Cs2UO2Se2 (C2/m, monoclinic) by r2SCAN+rVV10 -> electron density of states mass 24 m_e, effective density of conduction states at 300 K 3e+21 per cm³, distance to the next conduction band 0.00 eV, hole mass 3.4 m_e, hole density of states mass 6.5 m_e, effective density of valence states at 300 K 4.2e+20 per cm³
V3W2Cr4 (P-3m1) by r2SCAN meta-GGA -> bulk modulus 259 GPa